crystal & symmetry & case & theory & remark & result \\
\hline
bare CoSi2(111), ending in a Si-Co-Si trilayer & - & Ru atom (bonded to 4 O, and to Co of the surface) of intact adsorbed RuO4, coverage 0.91 per nm² & r2SCAN ΔSCF on r2SCAN+rVV10 geometries & not checked against measurements; partly dissociated, with a bond stretched by over 18%; may be in another magnetic state; at best metastable, as a reacted form is lower; a bond of the surface opens; less sure for a transition metal in a compound & shift in Ru 3d5/2 core ionisation energy (binding energy plus adsorbate-free surface work function) relative to ruthenium attached to 4 O in RuO$_{4}$ gas -10.32 eV; Ru 3d5/2 binding-energy shift excluding final-state relaxation, with the pre-adsorption surface work function added (reference: Ru bonded to 4 O in gas-phase RuO$_{4}$) -5.58 eV; final-state (FS) term of the Ru 3d5/2 CLS (ref. Ru bound to 4 O in RuO$_{4}$ gas, adsorbate-free surface WF added) -4.74 eV \\
CH2CCHC adsorbed on Si-terminated HfSi(210) (axes b < c < a) & - & - & rev-vdW-DF2 & this method missed its lab check & formation energy with CH$_{4}$(g) and H$_{2}$(g) as reference states 4.22 eV \\
amorphous In-Ga mixed oxide with a molar In-to-Ga ratio of 3:1 & - & In atom (neighbours O at 2.16, 2.18, 2.21, 2.29, 2.39 and 2.60 Å; H at 1.84 Å; nearest metal In at 3.28 Å; 1.84 Å from the defect) at interstitial H (charge -1; as H on metal; nearest metals In at 1.8 Å, In at 2.1 Å, In at 2.3 Å, In at 2.8 Å and In at 3.5 Å) & r2SCAN ΔSCF & not checked against measurements; a learned potential made the glass; usually not the lowest form at this charge; without the cell's charged background, about 0.2 eV higher per unit of positive charge & In 3d core-level shift (CLS) from the mean In binding energy in the pristine film 0.00 eV \\
nickel monosilicide & Pnma & random distribution of Rh on the Ni sublattice, 12.0 per 100 lattice sites, or 24% of the Ni sites & GGA-PBEsol & a cell changed shape, which a film might not allow & d$_{min}$(Rh–Rh) 2.75 Å; shortest Rh–Ni distance 2.68 Å; shortest Rh–Si distance 2.28 Å; d$_{min}$(Ni–Ni) 2.64 Å; shortest Ni–Si distance 2.21 Å; d$_{min}$(Si–Si) 2.57 Å \\
amorphous CaMgSi2O6 & - & reaction Ca-O + H2 → Ca-H + H-O of one molecule with one Ca-O bond, at one 2.36 Å bond picked as typical, with the attacked Ca bonded to 6 O, and the leaving O to 1 Si, 1 Mg and 1 Ca at angles of 104° and 129° to the bond, in the product & r2SCAN+rVV10 & a learned potential made the glass; other bonds change too; the attacked bond doesn't fully break & separation between the Ca under attack and the departing O 2.72 Å; r(Ca_attacked–H_mol) for the molecule's attacking atom 2.22 Å; H···H distance (attacking atom of the molecule to transferred atom) 3.26 Å; distance between the leaving O and the transferred H 1.01 Å \\
amorphous 1:1:2 indium-gallium-zinc oxide & - & O atom (bonded to 1 In, 1 Ga and 1 Zn; 3.27 Å from the defect) at an O vacancy (charge 0; the missing O was bonded to 1 Ga and 2 Zn; nearest metals Zn at 1.6 Å, Ga at 1.6 Å, Zn at 2.1 Å, Zn at 3.3 Å and Ga at 3.3 Å) & HSE06 on r2SCAN geometries & such values missed their lab check; a learned potential made the glass; includes a lasting rearrangement of the glass & electric quadrupole coupling constant C_Q of the O-17 nucleus 5.51 MHz \\
nickel monoaluminide & Pm$\bar{3}$m & iodine trapped by the aluminum vacancy, I next to 8 Ni and 6 Al & PBEsol on rescaled r2SCAN geometries & not checked against measurements; the lowest interstitial has a host atom off its site, which may take a high barrier to reach; the small cell strains the interstitial, raising its energy; the lone vacancy reconstructs, with one Ni atom moved from its own site to a site of Al & interstitial I–vacancy binding energy without zero-point correction (positive = attractive) 6.75 eV; zero-point-corrected vacancy binding energy E$_{bind}$ of interstitial I (ZPE from r2SCAN, positive when binding is favorable) 6.75 eV \\
lithium- and aluminum-codoped wurtzite ZnO, with 4.17% and 4.17% of cation sites occupied, respectively & - & stress-free, one quasi-random Zn44Li2Al2O48 cell & HSE06 on r2SCAN+rVV10 geometries & this method missed its lab check & calculated VBM–CBM gap (counting any defect levels) 2.61 eV \\
thermal ALD of ZrAl3 on Al-terminated D023-ZrAl3(110) from ZrCpCl3, then Al(C2H5)3 & - & doses: 10 Pa for 2 s then 100 Pa for 10 s, with 5 s purges & a mean-field microkinetic model on rev-vdW-DF2 (worse than guessing on published processes) & this model missed its lab check; the model has no sink for the precursor's carbon, so any that stays limits growth; no growth of ZrAl3, with solid ZrC favoured; that may be false, as this functional puts deposition too far uphill & net Al gain per ALD cycle at a substrate temperature of 100 °C 0.00 atoms/nm²; net Zr gain per ALD cycle at a substrate temperature of 100 °C 0.00 atoms/nm² \\
C_O-H complex near the a-SiO$_{2}$/a-InGaZnO$_{4}$ interface & - & 6.4 Å into the amorphous InGaZnO4 from interface 2 & TASK & one site in one model; the glass itself may hold the carrier; includes a wider rearrangement of the stack; an unsure charge correction; its depth differs with its charge; the same calculation in HSE06 missed its lab check & E$_{t}$ − E$_{v}$ (+5/+3), a-InGaZnO$_{4}$ 2.12 eV \\
Os2Al3 & I4/mmm & free-standing 0.66 nm thick (110) film, 3 atomic layers & PBEsol on rescaled r2SCAN geometries & not checked against measurements & excess energy with respect to bulk at 0 K 0.613 eV/atom; excess energy per unit nominal surface area at 0 K 2.37 J m-2 \\
α-quartz silicon dioxide & - & C–Zr complex (C$_{Si}$–Zr$_{Si}$), charge +1, spin 1/2, about C1 symmetry, nucleus: Si with 4 O at 1.60 to 1.68 Å, 1.68 Å from the atom with the most spin & HSE & the isotropic part lacks core polarization & ²⁹Si isotropic hyperfine coupling constant 38.2 MHz; axial component b of the ²⁹Si hyperfine tensor (A∥ = a + 2b) -0.93 MHz \\
gas-phase protolysis Al(CH$_{3}$CH(CH$_{3}$)O)(CH$_{3}$)$_{2}$ + N$_{2}$H$_{4}$ → Al(CH$_{3}$CH(CH$_{3}$)O)(NH$_{2}$NH)(CH$_{3}$) + CH$_{4}$ & - & - & CCSD(T)//ωB97X-D3(BJ) & - & enthalpy of reaction at 298 K -97.1 kJ mol⁻¹ \\
amorphous indium silicon oxide (In:Si = 14:1 in atomic ratio) with interstitial hydrogen & - & mean over samples & r²SCAN & a learned potential made the glass; the activation energy is too high, to judge by measurements on In-Ga-Zn oxides & migration energy for long-range transport measured from the global-minimum site, charge state +1 1.28 eV \\
HCOOH adsorbate on Ir(211) predosed with 1.6 hfac per square nanometre & - & 1.82 nm² cell, hfac: hexafluoroacetylacetonate & RPBE//rev-vdW-DF2 & the same calculation in rev-vdW-DF2 missed its lab check on clean surfaces; the clean surface's cell may differ in width & coverage-induced change in adsorption energy from the clean surface (positive if weaker) -0.18 eV \\
monoclinic HfO2 & P21/c & Si on Hf's site next to interstitial Cu, charge 0, spin 1/2, about C1 symmetry, nucleus: O with 1 Cu at 2.08 Å and 3 Hf at 2.11 to 2.17 Å, 2.08 Å from the atom with the most spin & HSE & - & isotropic hyperfine parameter a for ¹⁷O -51.8 MHz; electron–nuclear dipolar coupling constant T for ¹⁷O (A∥ = A$_{iso}$ + 2T) -7.53 MHz; site spin magnetisation (Voronoi-cell integration) 0.052 electrons; atomic s spin population ρ$_{s}$ (PAW sphere) 0.006 electrons; site-projected net spin of p character (PAW sphere) 0.036 electrons \\